Relaxed structures from a DFT study of interstitial F at the perfect screw dislocation in Ge (Fd-3m)

They can include metastable forms and reference structures, such as a clean host or a free molecule. Learned potentials proposed many of the starting structures, and made any amorphous part.

The defect in the dipole's cell (FGe576, charge -1), relaxed in r2SCAN:
577
Lattice="21.2816 -19.7002 2.0054 20.7081 19.7002 -2.014 0 0 16.0607" pbc="T T T"
Ge 30.165 10.261 -0.989
Ge 27.832 9.487 -0.754
Ge 13.865 6.901 -0.659
Ge 13.871 9.359 -0.726
Ge 16.188 10.199 -0.586
Ge 23.17 10.287 -0.557
Ge 16.19 12.657 -0.562
Ge 25.485 13.596 -0.598
Ge 18.551 6.134 -0.485
Ge 25.514 6.196 -0.544
Ge 20.864 6.981 -0.468
Ge 20.855 9.44 -0.516
Ge 23.167 12.748 -0.511
Ge 18.502 13.503 -0.476
Ge 23.221 2.89 -0.296
Ge 18.582 3.678 -0.334
Ge 18.482 15.961 -0.345
Ge 20.785 16.819 -0.318
Ge 20.724 19.274 -0.067
Ge 16.446 0.378 -0.031
Ge 40.82 0.4 -0.011
Ge 34.018 2.61 -0.029
Ge 14.189 -0.476 0.051
Ge 5.842 0.476 0.098
Ge 30.084 0.55 0.305
Ge 36.196 3.642 0.33
Ge 25.751 -3.664 0.406
Ge 14.117 -2.939 0.367
Ge 5.715 2.923 0.378
Ge 28.071 -2.82 0.554
Ge 8.047 3.671 0.626
Ge 11.825 -6.295 0.747
Ge 11.839 -3.876 0.66
Ge 8.047 6.15 0.732
Ge 30.459 -6.971 0.868
Ge 31.328 6.97 0.894
Ge 10.359 9.419 1.007
Ge 31.354 9.435 0.967
Ge 9.471 -6.982 1.094
Ge 10.361 6.952 1.089
Ge 32.774 -6.169 1.22
Ge 28.977 6.285 1.246
Ge 12.695 10.192 1.233
Ge 32.771 -3.688 1.322
Ge 28.979 3.867 1.341
Ge 26.669 10.296 1.301
Ge 7.065 -2.765 1.442
Ge 12.751 2.797 1.407
Ge 15.05 6.103 1.399
Ge 17.362 9.395 1.439
Ge 24.344 9.474 1.435
Ge 26.673 12.764 1.356
Ge 15.013 13.477 1.427
Ge 22.037 6.165 1.548
Ge 17.369 6.937 1.494
Ge 24.35 7.014 1.472
Ge 19.678 10.24 1.489
Ge 19.671 12.699 1.527
Ge 21.983 13.546 1.519
Ge 4.754 -3.636 1.572
Ge 35.106 -2.945 1.557
F 32.939 2.804 1.629
Ge 26.699 2.916 1.612
Ge 15.069 3.642 1.556
Ge 10.753 -0.571 1.674
Ge 19.754 2.854 1.71
Ge 22.058 3.706 1.693
Ge 21.953 16.003 1.661
Ge 34.99 -0.493 1.83
Ge 26.636 0.452 1.918
Ge 17.539 -0.455 2.038
Ge 24.376 -0.4 1.999
Ge 2.296 0.439 1.983
Ge 12.969 0.369 1.965
Ge 19.84 0.4 1.986
Ge 37.31 0.359 1.958
Ge 6.967 -0.34 2.134
Ge 20.048 -16.845 2.26
Ge 22.35 -15.985 2.288
Ge 22.236 -3.699 2.301
Ge 17.594 -2.912 2.273
Ge 24.541 -2.846 2.345
Ge 37.258 2.802 2.344
Ge 22.323 -13.526 2.428
Ge 19.955 -7 2.436
Ge 22.269 -6.156 2.448
Ge 15.288 -3.757 2.377
Ge 4.547 3.744 2.389
Ge 17.663 -12.762 2.473
Ge 24.637 -12.683 2.511
Ge 17.65 -10.301 2.524
Ge 24.634 -10.223 2.542
Ge 19.967 -9.459 2.479
Ge 15.3 -6.213 2.522
Ge 15.338 -13.596 2.556
Ge 26.955 -6.922 2.619
Ge 10.624 -2.899 2.603
Ge 12.981 -9.498 2.735
Ge 26.951 -9.38 2.683
Ge 12.987 -7.046 2.742
Ge 29.307 -3.65 2.691
Ge 29.293 -6.124 2.814
Ge 9.201 3.006 2.761
Ge 32.518 6.223 2.875
Ge 9.101 0.597 3.048
Ge 30.098 0.6 2.959
Ge 30.167 10.275 3.03
Ge 33.979 -7.054 3.227
Ge 8.296 -6.119 3.165
Ge 32.325 3.818 3.218
Ge 11.549 6.112 3.168
Ge 8.317 -3.65 3.29
Ge 11.551 3.642 3.318
Ge 27.83 7.031 3.318
Ge 13.864 9.396 3.295
Ge 27.837 9.49 3.292
Ge 31.619 -2.891 3.356
Ge 30.03 3.005 3.358
Ge 13.871 6.931 3.363
Ge 16.189 10.209 3.426
Ge 16.183 12.666 3.448
Ge 25.482 13.583 3.402
Ge 18.544 6.125 3.528
Ge 25.512 6.201 3.48
Ge 20.859 6.974 3.542
Ge 20.853 9.433 3.496
Ge 23.168 10.279 3.456
Ge 23.165 12.739 3.499
Ge 18.496 13.511 3.539
Ge 36.285 -3.765 3.561
Ge 3.546 -2.836 3.635
Ge 16.261 2.816 3.624
Ge 25.529 3.744 3.615
Ge 38.592 -2.919 3.682
Ge 23.228 2.891 3.722
Ge 18.571 3.667 3.677
Ge 18.475 15.971 3.674
Ge 20.779 16.824 3.7
Ge 38.543 -0.461 3.918
Ge 27.963 -0.343 3.875
Ge 3.383 -0.391 3.982
Ge 21.004 -0.423 4.025
Ge 16.308 0.369 3.99
Ge 23.287 0.436 3.997
Ge 33.958 0.36 3.967
Ge 40.843 0.399 3.975
Ge 20.7 19.276 3.976
Ge 13.989 -0.493 4.099
Ge 5.637 0.468 4.078
Ge 23.526 -16.808 4.268
Ge 18.864 -16.031 4.304
Ge 18.763 -3.731 4.299
Ge 21.069 -2.878 4.277
Ge 31.749 -0.573 4.316
Ge 21.151 -12.721 4.447
Ge 18.789 -6.189 4.438
Ge 25.741 -3.642 4.418
Ge 14.114 -2.94 4.382
Ge 5.712 2.927 4.393
Ge 36.074 3.652 4.418
Ge 18.833 -13.57 4.459
Ge 25.808 -13.5 4.522
Ge 21.141 -10.26 4.489
Ge 23.46 -9.417 4.534
Ge 16.475 -7.029 4.517
Ge 23.453 -6.955 4.482
Ge 28.055 -2.777 4.544
Ge 14.175 -12.786 4.636
Ge 16.481 -9.489 4.551
Ge 25.772 -6.109 4.579
Ge 11.781 -3.686 4.636
Ge 28.13 -12.686 4.694
Ge 14.163 -10.328 4.693
Ge 28.129 -10.229 4.707
Ge 11.779 -6.165 4.749
Ge 33.799 2.742 4.748
Ge 7.99 3.86 4.68
Ge 8.002 6.279 4.762
Ge 30.464 -6.986 4.89
Ge 30.458 -9.446 4.963
Ge 31.328 7.004 4.965
Ge 10.364 9.427 5.024
Ge 31.34 9.46 4.996
Ge 9.461 -6.96 5.114
Ge 10.357 6.966 5.098
Ge 32.819 -6.297 5.221
Ge 32.834 -3.876 5.299
Ge 29.015 6.172 5.288
Ge 12.692 10.207 5.278
Ge 26.652 10.323 5.318
Ge 7.071 -2.803 5.417
Ge 15.049 6.088 5.411
Ge 17.363 9.393 5.45
Ge 26.656 12.778 5.376
Ge 12.763 2.758 5.452
Ge 28.949 3.697 5.466
Ge 17.369 6.932 5.509
Ge 24.34 7.014 5.491
Ge 24.339 9.474 5.451
Ge 19.681 10.239 5.501
Ge 19.676 12.699 5.536
Ge 15.018 13.472 5.45
Ge 21.991 13.55 5.53
Ge 4.758 -3.656 5.57
Ge 35.117 -2.954 5.568
Ge 15.078 3.622 5.575
Ge 22.028 6.17 5.562
Ge 9.07 0.552 5.689
Ge 19.749 2.856 5.721
Ge 26.645 2.919 5.659
Ge 22.053 3.712 5.704
Ge 21.964 16.011 5.669
Ge 35.197 -0.495 5.873
Ge 26.826 0.472 5.909
Ge 17.534 -0.458 6.003
Ge 6.853 -0.383 5.994
Ge 24.51 -0.393 6.011
Ge 2.291 0.437 6.05
Ge 19.817 0.401 5.974
Ge 37.449 0.371 5.984
Ge 12.853 0.324 6.128
Ge 20.054 -16.849 6.27
Ge 22.356 -15.993 6.295
Ge 22.245 -3.69 6.32
Ge 17.587 -2.912 6.28
Ge 37.294 2.817 6.342
Ge 22.329 -13.534 6.442
Ge 15.283 -3.76 6.396
Ge 24.556 -2.84 6.372
Ge 4.543 3.744 6.4
Ge 17.662 -12.754 6.494
Ge 24.643 -12.689 6.526
Ge 17.653 -10.294 6.545
Ge 19.97 -9.453 6.497
Ge 19.96 -6.994 6.456
Ge 15.301 -6.217 6.53
Ge 22.276 -6.149 6.465
Ge 15.341 -13.59 6.609
Ge 24.633 -10.232 6.557
Ge 26.95 -6.951 6.627
Ge 9.201 2.876 6.625
Ge 12.976 -9.493 6.726
Ge 26.958 -9.417 6.69
Ge 12.978 -7.033 6.706
Ge 29.272 -3.66 6.672
Ge 29.272 -6.131 6.821
Ge 10.624 -3.023 6.767
Ge 32.479 3.666 6.801
Ge 32.519 6.135 6.887
Ge 31.726 -0.609 6.952
Ge 10.725 -0.614 7.06
Ge 30.162 10.276 7.059
Ge 8.276 -6.117 7.191
Ge 31.624 -3.023 7.223
Ge 11.529 6.105 7.175
Ge 33.976 -7.036 7.291
Ge 8.274 -3.65 7.331
Ge 11.511 3.632 7.299
Ge 27.818 7.047 7.292
Ge 13.872 9.358 7.303
Ge 27.829 9.496 7.282
Ge 13.866 6.901 7.371
Ge 16.19 10.195 7.44
Ge 25.486 13.595 7.432
Ge 30.175 2.897 7.451
Ge 18.552 6.136 7.546
Ge 25.509 6.199 7.492
Ge 20.856 9.441 7.514
Ge 23.172 10.288 7.474
Ge 16.193 12.652 7.46
Ge 23.167 12.749 7.518
Ge 36.287 -3.773 7.57
Ge 3.569 -2.84 7.64
Ge 20.864 6.982 7.563
Ge 18.504 13.501 7.551
Ge 38.588 -2.918 7.707
Ge 16.28 2.825 7.65
Ge 23.205 2.891 7.74
Ge 18.584 3.679 7.697
Ge 25.501 3.743 7.659
Ge 18.486 15.96 7.681
Ge 20.788 16.819 7.71
Ge 33.873 0.327 7.815
Ge 38.54 -0.463 7.981
Ge 3.526 -0.39 8.002
Ge 20.979 -0.423 8.014
Ge 27.852 -0.386 8.039
Ge 16.447 0.379 7.999
Ge 23.279 0.433 7.965
Ge 40.82 0.402 8.017
Ge 20.73 19.275 7.958
Ge 14.189 -0.475 8.08
Ge 5.84 0.482 8.125
Ge 23.52 -16.805 8.291
Ge 18.886 -16.022 8.314
Ge 18.757 -3.726 8.311
Ge 21.062 -2.877 8.289
Ge 30.067 0.556 8.333
Ge 25.751 -3.664 8.437
Ge 14.116 -2.938 8.399
Ge 5.716 2.927 8.405
Ge 36.074 3.624 8.401
Ge 18.845 -13.566 8.472
Ge 25.811 -13.499 8.546
Ge 21.156 -12.718 8.457
Ge 21.145 -10.261 8.503
Ge 23.462 -9.419 8.548
Ge 16.467 -7.028 8.534
Ge 23.452 -6.96 8.498
Ge 18.782 -6.185 8.452
Ge 16.476 -9.487 8.568
Ge 25.771 -6.125 8.591
Ge 28.069 -2.817 8.585
Ge 33.771 2.735 8.592
Ge 14.145 -12.767 8.657
Ge 14.147 -10.3 8.712
Ge 11.836 -3.872 8.69
Ge 8.048 3.671 8.654
Ge 28.124 -12.665 8.761
Ge 28.126 -10.212 8.752
Ge 11.825 -6.292 8.78
Ge 8.047 6.149 8.761
Ge 30.46 -6.973 8.898
Ge 30.462 -9.44 8.979
Ge 31.34 6.992 8.955
Ge 10.359 9.416 9.037
Ge 31.353 9.447 9.01
Ge 9.466 -6.968 9.126
Ge 10.361 6.95 9.119
Ge 32.776 -6.175 9.249
Ge 32.784 -3.698 9.349
Ge 28.988 6.286 9.28
Ge 12.696 10.188 9.263
Ge 26.669 10.3 9.339
Ge 12.753 2.797 9.437
Ge 28.964 3.866 9.391
Ge 15.05 6.105 9.429
Ge 26.673 12.768 9.39
Ge 7.064 -2.766 9.469
Ge 17.369 6.939 9.526
Ge 24.348 7.017 9.508
Ge 17.362 9.397 9.47
Ge 24.344 9.476 9.468
Ge 19.678 10.241 9.519
Ge 15.02 13.46 9.452
Ge 4.752 -3.636 9.599
Ge 35.12 -2.958 9.577
Ge 15.07 3.643 9.587
Ge 22.036 6.167 9.581
Ge 19.671 12.699 9.556
Ge 21.983 13.546 9.55
Ge 10.753 -0.569 9.704
Ge 19.751 2.855 9.744
Ge 26.691 2.922 9.656
Ge 22.053 3.707 9.732
Ge 21.953 16.003 9.69
Ge 34.999 -0.515 9.839
Ge 24.374 -0.399 10.033
Ge 2.301 0.439 10.01
Ge 12.97 0.369 9.996
Ge 19.841 0.402 10.018
Ge 37.31 0.366 9.987
Ge 26.631 0.457 9.954
Ge 17.54 -0.454 10.068
Ge 6.968 -0.337 10.158
Ge 20.056 -16.844 10.287
Ge 22.355 -15.983 10.314
Ge 22.238 -3.699 10.332
Ge 17.595 -2.911 10.304
Ge 37.275 2.818 10.345
Ge 15.29 -3.755 10.408
Ge 24.542 -2.846 10.375
Ge 4.552 3.745 10.417
Ge 22.324 -13.525 10.458
Ge 17.659 -12.763 10.503
Ge 24.637 -12.682 10.541
Ge 19.967 -9.458 10.509
Ge 19.956 -6.999 10.467
Ge 22.27 -6.155 10.478
Ge 15.34 -13.609 10.601
Ge 17.652 -10.302 10.557
Ge 24.634 -10.223 10.573
Ge 26.955 -6.923 10.648
Ge 15.302 -6.211 10.553
Ge 10.624 -2.896 10.638
Ge 26.95 -9.381 10.712
Ge 29.31 -3.656 10.717
Ge 32.524 3.652 10.671
Ge 12.982 -9.493 10.771
Ge 12.989 -7.043 10.774
Ge 29.292 -6.128 10.842
Ge 9.201 3.006 10.79
Ge 32.542 6.114 10.872
Ge 30.09 0.603 10.971
Ge 9.102 0.597 11.079
Ge 30.168 10.281 11.068
Ge 8.297 -6.116 11.204
Ge 11.549 6.112 11.198
Ge 33.981 -7.06 11.255
Ge 8.314 -3.645 11.32
Ge 30.192 3.009 11.301
Ge 11.551 3.642 11.347
Ge 27.834 7.029 11.347
Ge 13.864 9.396 11.327
Ge 27.84 9.489 11.326
Ge 31.624 -2.904 11.374
Ge 13.871 6.931 11.394
Ge 25.482 13.584 11.437
Ge 25.516 6.202 11.513
Ge 20.852 9.434 11.527
Ge 16.19 10.209 11.46
Ge 23.168 10.28 11.489
Ge 16.183 12.666 11.483
Ge 23.165 12.74 11.532
Ge 36.301 -3.79 11.571
Ge 18.544 6.127 11.559
Ge 20.858 6.975 11.575
Ge 18.497 13.511 11.571
Ge 38.6 -2.923 11.707
Ge 3.548 -2.837 11.666
Ge 16.26 2.817 11.656
Ge 18.57 3.668 11.711
Ge 25.529 3.745 11.655
Ge 18.476 15.97 11.703
Ge 20.78 16.823 11.733
Ge 23.229 2.891 11.76
Ge 38.56 -0.463 11.93
Ge 27.967 -0.345 11.904
Ge 3.384 -0.392 12.012
Ge 33.98 0.349 11.965
Ge 16.308 0.37 12.021
Ge 23.287 0.437 12.03
Ge 40.856 0.399 11.999
Ge 20.702 19.277 12.006
Ge 13.99 -0.492 12.13
Ge 21.005 -0.422 12.057
Ge 5.639 0.463 12.108
Ge 23.534 -16.807 12.292
Ge 18.877 -16.029 12.324
Ge 18.765 -3.73 12.329
Ge 21.071 -2.877 12.307
Ge 31.761 -0.578 12.298
Ge 25.744 -3.643 12.449
Ge 14.116 -2.939 12.413
Ge 5.712 2.924 12.424
Ge 36.085 3.642 12.41
Ge 18.839 -13.569 12.485
Ge 21.153 -12.719 12.476
Ge 21.143 -10.258 12.519
Ge 16.477 -7.028 12.548
Ge 23.453 -6.954 12.512
Ge 18.791 -6.188 12.467
Ge 33.775 2.772 12.532
Ge 25.809 -13.5 12.552
Ge 16.481 -9.487 12.579
Ge 23.461 -9.416 12.564
Ge 25.773 -6.109 12.609
Ge 28.061 -2.781 12.57
Ge 14.161 -12.785 12.655
Ge 28.13 -12.687 12.724
Ge 14.166 -10.33 12.725
Ge 28.129 -10.23 12.737
Ge 11.784 -3.686 12.668
Ge 7.991 3.859 12.712
Ge 11.781 -6.164 12.781
Ge 8.002 6.278 12.793
Ge 30.464 -6.991 12.918
Ge 31.346 6.969 12.939
Ge 30.458 -9.451 12.993
Ge 31.351 9.43 13.012
Ge 10.357 6.966 13.129
Ge 10.363 9.426 13.055
Ge 9.464 -6.958 13.152
Ge 32.819 -6.305 13.248
Ge 32.831 -3.887 13.322
Ge 29.036 6.156 13.302
Ge 12.692 10.208 13.31
Ge 26.652 10.322 13.348
Ge 29.028 3.676 13.426
Ge 15.048 6.088 13.443
Ge 26.658 12.777 13.409
Ge 7.077 -2.81 13.457
Ge 12.762 2.757 13.483
Ge 17.367 6.933 13.542
Ge 24.34 7.014 13.52
Ge 17.362 9.394 13.484
Ge 24.339 9.473 13.484
Ge 19.68 10.239 13.533
Ge 15.016 13.473 13.488
Ge 4.759 -3.656 13.603
Ge 35.132 -3.004 13.575
Ge 15.077 3.621 13.607
Ge 22.029 6.169 13.594
Ge 19.675 12.7 13.568
Ge 21.99 13.55 13.563
Ge 9.071 0.55 13.721
Ge 26.699 2.92 13.669
Ge 22.053 3.711 13.738
Ge 21.965 16.01 13.703
Ge 35.24 -0.561 13.827
Ge 19.749 2.856 13.754
Ge 26.834 0.471 13.935
Ge 17.535 -0.458 14.034
Ge 6.855 -0.387 14.025
Ge 24.515 -0.391 14.042
Ge 19.817 0.401 14.005
Ge 37.469 0.356 13.997
Ge 2.293 0.435 14.082
Ge 12.854 0.324 14.159
Ge 20.075 -16.847 14.282
Ge 22.372 -15.992 14.321
Ge 17.588 -2.911 14.31
Ge 37.341 2.811 14.311
Ge 15.285 -3.761 14.427
Ge 22.248 -3.689 14.35
Ge 24.559 -2.838 14.401
Ge 4.544 3.742 14.433
Ge 22.331 -13.533 14.471
Ge 17.663 -12.754 14.517
Ge 19.97 -9.451 14.527
Ge 19.961 -6.993 14.486
Ge 22.277 -6.148 14.496
Ge 15.347 -13.598 14.616
Ge 24.644 -12.688 14.557
Ge 17.654 -10.294 14.572
Ge 24.633 -10.231 14.587
Ge 15.302 -6.217 14.559
Ge 32.444 3.666 14.607
Ge 12.976 -9.494 14.749
Ge 26.959 -9.417 14.721
Ge 12.98 -7.035 14.736
Ge 26.95 -6.952 14.656
Ge 29.272 -3.667 14.701
Ge 9.201 2.875 14.658
Ge 29.273 -6.136 14.849
Ge 10.627 -3.025 14.798
Ge 31.711 -0.619 14.933
Ge 32.53 6.126 14.878
Ge 10.726 -0.615 15.091
Ge 8.279 -6.119 15.226
Ge 31.622 -3.028 15.244
Ge 11.528 6.105 15.206
Ge 33.974 -7.035 15.324
Ge 11.51 3.633 15.33
Ge 27.824 7.035 15.303
Ge 8.281 -3.654 15.373
Ge 30.192 2.876 15.46
Ge 36.283 -3.771 15.61
Ge 38.587 -2.921 15.738
Ge 3.57 -2.84 15.673
Ge 16.279 2.823 15.681
Ge 25.524 3.739 15.667
Ge 33.925 0.179 15.756
Ge 38.541 -0.466 16.008
Ge 3.525 -0.391 16.036
Ge 20.98 -0.423 16.044
Ge 23.28 0.433 15.993
Ge 27.864 -0.39 16.064
Ge 23.52 -16.806 16.325
Ge 18.921 -16.02 16.323
Ge 18.757 -3.726 16.341
Ge 21.062 -2.877 16.318
Ge 18.846 -13.564 16.495
Ge 21.158 -12.718 16.487
Ge 21.145 -10.26 16.532
Ge 23.452 -6.959 16.528
Ge 18.782 -6.185 16.482
Ge 25.811 -13.5 16.577
Ge 16.475 -9.487 16.595
Ge 23.461 -9.418 16.578
Ge 16.467 -7.028 16.564
Ge 25.772 -6.125 16.622
Ge 14.153 -12.77 16.662
Ge 14.147 -10.302 16.735
Ge 28.124 -12.665 16.792
Ge 28.126 -10.211 16.783
Ge 30.462 -9.438 17.01
